Q: What does DLPNO-CCSD(T)/CBS//B3LYP-D4 plus ωB97M-V/SMD solvation with no outer waters give for the solution-phase equilibrium C2O4²⁻ + [Sn(H2O)5]²⁺ ⇌ [Sn(C2O4)(H2O)2]⁰ + 3 H2O (solvent: water) (ligand, in any protonation state: oxalate) (remark: the same calculation in ωB97M-V/SMD missed its lab check; the method's mean absolute error on like measurements is 9.5 log units)?
A: The log10 of the binding constant at 25 °C is 24.8.

Q: What does HSE06 on r²SCAN geometries give for an O atom (bonded to 2 In and 1 Ga; to 2 In, 1 Ga and 1 Zn without the defect; 2.27 Å from the defect) at an O vacancy (charge +2; the missing O was bonded to 2 In, 1 Ga and 1 Zn; nearest metals Zn at 2.0 Å, In at 2.3 Å, In at 2.4 Å, Ga at 2.5 Å and Ga at 2.7 Å) in amorphous oxide with a metal composition of In:Ga:Zn = 4:2:3 (remark: such values missed their lab check; a learned potential made the glass)?
A: The quadrupole coupling C_Q of ¹⁷O is 5.47 MHz.

Task: estimate the RPBE on r²SCAN geometries result for Pt diffusing by the vacancy mechanism in Ti2N (dititanium nitride) in P42/mnm, #136 (replacing titanium, paired with a vacancy on the Ti sublattice, rich limits from elemental solids or vacancy formation energy falling to zero, secondary compounds ignored) (remark: the same calculation in r2SCAN missed its lab check; diffusion in real samples may be far faster).
Answer: activation energy of diffusion with equilibrium vacancies (Ti-rich) 4.97 eV and activation energy of diffusion with equilibrium vacancies (N-rich) 3.19 eV

Q: What does PBE0-D3(BJ)//ωB97X-D3(BJ) give for the gas-phase reaction Al(CH3)3 + Si(OH)(OSiH3)3 → Al(CH3)2(OH) + Si(CH3)(OSiH3)3 (second reactant: a molecular model of a lone silanol; surface modeled: silica) (remark: not checked against measurements)?
A: The activation enthalpy at 298 K (from separated reactants, singlet path) is 10.5 kJ/mol.

Q: What does HSE06 give for Cr on Mo's site in 2H-MoSe2 in P63/mmc (remark: unreliable, as a larger cell changes the relaxation energy greatly; this method missed its lab check on levels)?
A: The relaxation energy (hole capture at charge -1) is 0.10 eV and the mean phonon energy (hole capture at charge -1) is 23 meV.

Task: estimate the ωB97M-V//PBE0-D3(BJ) result for the gas-phase reaction SiH3(StBu) → SiH3(SH) + Me2C=CH2 (remark: not checked against measurements).
Answer: activation enthalpy at 298 K (one step) 223.1 kJ/mol, Gibbs energy of activation at 298 K and 1 bar (one step) 218 kJ/mol, Gibbs energy of activation at 500 K and 1 bar (one step) 215 kJ/mol and Gibbs energy of activation at 700 K and 1 bar (one step) 213 kJ/mol

Task: estimate the scalar-relativistic LDA result for a neutral Cu atom interacting with a neutral Ba atom in vacuum (lowest electronic state found, classical scattering, repulsive part of the potential, vs. center-of-mass energy) (remark: not checked against measurements).
Answer: momentum-transfer cross section (at 100 eV) 4.32 Å², momentum-transfer cross section (at 300 eV) 2.78 Å², momentum-transfer cross section (at 1000 eV) 1.59 Å² and momentum-transfer cross section (at 3000 eV) 0.843 Å²

Task: estimate the r²SCAN ΔSCF on r²SCAN+rVV10 geometries result for an N atom (in H6NSi2; bonded to 2 Si, and to Hf of the surface) of reacted trisilylamine (split into SiH3 (on O) and H6NSi2 (on Hf)) on pristine monoclinic HfO2(-111) (adsorption density 0.76 nm⁻²) (remark: its lab check passed, but had no case like this; other products may be lower).
Answer: core-level N 1s binding energy (from the vacuum level of the adsorbate-free surface, calibrated to one measured line) 401.91 eV

Q: What does TASK on r²SCAN geometries give for InAs (space group F-43m) doped with Ge to 1.1×10²¹ cm⁻³ (6.25% substitution of In) (ordered neutral dopants, r2SCAN+rVV10 lattice parameters of the pristine host, spin-orbit coupling neglected) (remark: the same calculation in HSE06 missed its lab check)?
A: The rise of the absorption edge (undoped host with as many electrons in rigid bands) is 1.528 eV, the optical effective mass (undoped host with as many electrons in rigid bands) is 0.272 m_e and the unscreened plasma energy (undoped host with as many electrons in rigid bands) is 2.37 eV.

Q: What does r²SCAN give for a Ga atom (bonded to 4 O; 3.73 Å from the defect) at interstitial H (charge -1; as H on metal; nearest metals Zn at 1.6 Å, In at 2.0 Å, Zn at 3.0 Å, Ga at 3.1 Å and Zn at 3.2 Å) in amorphous oxide with a metal composition of In:Ga:Zn = 5:1:6 (remark: not checked against measurements; a learned potential made the glass; usually not the lowest form at this charge; without the cell's charged background, about 0.2 eV higher per unit of positive charge; with the core hole its sign may differ)?
A: The initial-state Ga 1s binding-energy shift (relative to its element's mean in the defect-free film) is 0.23 eV and the initial-state Ga 1s binding-energy shift (relative to the same atom without the defect) is 0.03 eV.

Task: estimate the r²SCAN result for 1:2:1 amorphous In-Ga-Zn oxide (In:Ga:Zn atomic ratio) (remark: a learned potential made the glass).
Answer: mean In-O bond length 2.180 Å, mean Ga-O bond length 1.894 Å, mean Zn-O bond length 2.015 Å, mean coordination number of In 5.54, mean coordination number of Ga 4.38 and mean coordination number of Zn 4.24

Task: estimate the r²SCAN with HSE06 band edges result for an interstitial C atom in wurtzite zinc oxide in P63mc, #186 (remark: a lower state may be missing).
Answer: zero phonon line (hole capture at charge +1) 1.47 eV, relaxation energy (hole capture at charge +1) 0.88 eV, mean phonon energy (hole capture at charge +1) 88 meV and classical barrier to nonradiative capture (hole capture at charge +1) 0.10 eV

Task: estimate the LAK on r²SCAN geometries result for a Zn atom (bonded to 5 O at 2.03 to 2.12 Å) in amorphous oxide of In and Zn in the atomic ratio 1:5 (undefected host, quenched structure no. 1) (remark: such values missed their lab check; a learned potential made the glass).
Answer: quadrupole coupling C_Q of ⁶⁷Zn 10.3 MHz

Task: estimate the PBE0-D3(BJ) result for the gas-phase reaction TaCl4(OiPr) → TaHCl4 + Me2CO (remark: a structure keeps a stray imaginary mode).
Answer: magnitude of the transition state's imaginary frequency 113 cm-1, C-H distance in the transition state (breaking bond) 2.116 Å, Ta-O distance in the transition state (breaking bond) 2.178 Å and Ta-H distance in the transition state (forming bond) 1.791 Å

Q: What does HSE06 on r²SCAN+rVV10 geometries give for GdScO3 crystallizing in the ilmenite structure type (cell relaxed at zero pressure) (remark: not checked against measurements; the ilmenite-type cell's phonons weren't tested)?
A: The energy relative to the perovskite phase is 286.6 meV per formula unit.

Q: What does r²SCAN on r²SCAN+rVV10 geometries give for a surface Mg atom (bonded to 5 O, and to Cl of the adsorbate; 0.1 Å above the adsorbate-free surface's top heavy atom) beside intact adsorbed AlMe2Cl on clean (100)-oriented MgO surface (adsorption density 0.71 nm⁻²)?
A: The Bader charge of Mg (ground state) is 1.68 e and the Bader charge of Mg (with the core hole, counting its charge) is 2.27 e.

Q: What does GGA-PBEsol give for the symmetrical tilt grain boundary (30-32)[1-210] in hcp zirconium (remark: not checked against measurements; a lower structure may exist; may depend on the cell's size)?
A: The work of separation is 3.16 J/m².

Q: What does r²SCAN+rVV10//rev-vdW-DF2 give for the reaction CHCOH* → COH* + CH* on Ni(111) (remark: not checked against measurements)?
A: The reaction energy (each species adsorbed separately) is 0.20 eV.

Q: What does r²SCAN+rVV10 give for SiH2(NEt2)2 adsorbed on TiN(111), with a full layer of O in the places of the next N, and H on one O in three (adsorbed as the whole molecule, 0.62 per square nanometre) (remark: an idealized termination; at best metastable, as a reacted form is lower in r2SCAN+rVV10)?
A: The shortest hydrogen bond (O-H···N, from the surface's H to the acceptor) is 1.57 Å, the largest change in Si-N bond length on adsorption is 0.069 Å and the largest change in C-N bond length on adsorption is 0.031 Å.

Q: What does HSE06-D3(BJ)//r²SCAN+rVV10 give for (cyclopentadienyl)tris(dimethylamido)hafnium adsorbed on a full inhibitor layer of CF3COOH (bound by CF3COOH + NH2* → C2O2F3* + NH3; 3.4 per nm²) on a-Si3N4 slab terminated by NH2 (4.3 nm⁻²) and NH (4.3 nm⁻²) (supercell area of 1.16 nm²) (remark: not checked against measurements; one patch of a glass that a learned potential made; the slab has a lower form)?
A: The molecular adsorption energy (negative if bound) is -0.59 eV.

Q: What does r²SCAN give for an O vacancy in a stack of amorphous Al2O3 between Mo(110) electrodes with 6.2 more O per nm² (1.2 Å from the electrode's outer plane at interface 1, at a site bonded to 1 Al + 3 Mo, 8.9×10¹³ per cm²) (remark: one site in one model; not checked against measurements)?
A: The formation energy at the electrode's Fermi level (against O2 molecules) is 3.91 eV, the scavenging energy to move this site's O into the electrode (negative if favourable) (between the electrode's inner atoms) is 2.77 eV and the energy to move this site's O to the nearer interface (negative if favourable) is -0.86 eV.

Task: estimate the PBE0-D3(BJ)//ωB97X-D3(BJ) result for the gas-phase dissociative electron attachment e⁻ + Co(MeCp)H → CoH⁻ + MeCp (remark: not checked against measurements; a ground state's spin is unsure).
Answer: thermochemical threshold energy at 0 K 2.53 eV

Task: estimate the ωB97M-V/SMD//B3LYP-D4 result for attack by HF2⁻(aq) on the SiON model cluster Si(OSiH3)3-NHSiH3 with rupture of the Si–N bond (associative pathway, 3 additional explicit waters, etchant concentration 1 mol/L) (remark: this method missed its lab check).
Answer: Gibbs energy of the product complex relative to the separated reactants (25 °C) -25.1 kJ/mol

Task: estimate the RPBE on rescaled r²SCAN geometries result for an unsupported (10-10) film with a thickness of 1.17 nm, made of Ru (ruthenium) in P63/mmc, #194 (conduction along [1-210] at 300 K, 10 layers of atoms, each face ending in Ru and cut 0.78 Å above the layer beneath) (remark: not checked against measurements; functionals differ widely on its moments).
Answer: ballistic conductance per width 20.4 G₀/nm, ballistic conductance per cross-sectional area 1.34 ×10¹⁵ S/m², ratio to the bulk's ballistic conductance per area 0.932, ratio to the bulk's conductivity (at the same constant relaxation time) 0.665 and share of the ballistic conductance in the majority spin channel 51 %

Task: estimate the r²SCAN result for an In vacancy next to a N dopant on an O site in InGaZnO4 (IGZO) in P2/m, #10 (Ga and Zn ordered in rows, charge +2, on the In site with 6 O at 2.15 to 2.21 Å and the O site with 1 Ga at 1.94 Å and 3 In at 2.21 to 2.23 Å, atom: In with 6 O at 2.10 to 2.45 Å, 2.3 Å from the defect).
Answer: Bader charge of In (ground state) 1.91 e and change in the Bader charge of In (from the perfect crystal) -0.03 e

Q: What does harmonic transition-state theory on optB88-vdW//rev-vdW-DF2 give for the reaction Al(N(CH3)2)(iPr-amd)* → Al(iPr-amd)* + N(CH3)2* on Al/Co-terminated CoAl(110) (iPr-amd: N,N'-diisopropylacetamidinate) (remark: the same calculation in rev-vdW-DF2 missed its lab check on barriers)?
A: The log10 of the forward rate constant in s⁻¹ (200 °C) is 4.9, the log10 of the forward rate constant in s⁻¹ (300 °C) is 6.3, the log10 of the forward rate constant in s⁻¹ (400 °C) is 7.2 and the log10 of the backward rate constant in s⁻¹ (300 °C, per site at unit coverages) is 7.1.

Q: What does rev-vdW-DF2//r²SCAN+rVV10 give for the reaction O-H* + MoCl5 → O-MoCl4* + HCl (first ligand exchange) on OH-terminated α-Al2O3(0001) with a bridging-OH coverage of 15.3 per nm² (surface supercell of 1.37 nm²) (remark: not checked against measurements)?
A: The adsorption energy before reaction (negative if bound) is -1.18 eV, the reaction energy (from the separated reactants to the separated products) is -1.09 eV, the reaction energy (from the separated reactants to the separated products, at the best site found) is -1.14 eV, the reaction energy (from the separated reactants to the adsorbed products, before desorption) is -1.52 eV and the desorption energy of the gaseous product is 0.43 eV.

Task: estimate the r²SCAN on HSE06 geometries result for As on Si's site next to a vacancy of C in 4H-SiC in P63mc (4H polytype, charge +2, spin 1/2, on the hexagonal site of C and the hexagonal site of Si, about C3v symmetry, nucleus: As with 3 C at 1.95 Å, part of the defect and with the most spin).
Answer: quadrupole coupling eQVzz/h of ⁷⁵As -78.3 MHz and net spin on the atom (in its Voronoi cell) 0.222 electrons

Task: estimate the RPBE result for diffusion of the Co vacancy along the coincidence interface of B20 CoSi(001) with Ti-terminated TiN(111) (commensurate 6:15 interface supercell, rotated 0°, TiN strained 1.5%/-2.4%) (remark: the same calculation in r2SCAN missed its lab check; an idealized interface; not relaxed in its magnetic state; the saddle's electronic state is unsure; the interface was relaxed in a higher electronic state).
Answer: migration barrier in the easiest direction minus the bulk's -0.53 eV and migration barrier in the easiest direction minus the bulk's, plus the segregation energy -0.73 eV

Q: What does r²SCAN+rVV10 give for the reaction Al-O + NH3 → Al-NH2 + H-O of one molecule with one Al-O bond in amorphous HfAl2O5 network (at one 1.79 Å bond picked as typical, with the attacked Al bonded to 4 O, and the leaving O to 1 Al and 2 Hf at angles of 120° and 128° to the bond, at the transition state) (remark: a learned potential made the glass; other bonds change too; the attacked bond doesn't fully break; a higher saddle may lie on the way)?
A: The Bader charge of the attacked Al is 2.50 e, the Bader charge of the leaving O is -1.39 e, the Bader charge of the molecule's N is -1.53 e and the Bader charge of the transferred H is 0.60 e.

Task: estimate the RPBE//rev-vdW-DF2 result for the reaction CH3O* → HCHO* + H* on Al-terminated θ-CuAl2(001).
Answer: activation barrier from the adsorbed reactant 1.70 eV

Task: estimate the HISS result for a dangling bond of N3≡Ga• type near the Si3N4 interface with both polar faces of Al0.25Ga0.75N (0.6 Å into the Al0.25Ga0.75N from interface 1, the metal face, (0001), of Al0.25Ga0.75N against Si3N4, total charge +1, reaction: Ga-H + H on an anion → bare Ga + H2) (remark: one path at one site in one model; not checked against measurements).
Answer: forward barrier 1.45 eV, reverse barrier 0.50 eV and reaction energy (final less initial state) 0.96 eV